Crystal, Symmetry, Functional, Cell volume per atom [A^3/atom]
Ca3Ag3Al8, Immm, r²SCAN, 20
Ba3CoO5, "I4/mcm, No. 140", r2SCAN+U, 17
SiICl2, "C2/m, No. 12", rev-vdW-DF2, 34
ScAl2F9, "P-3m1, No. 164", r²SCAN, 13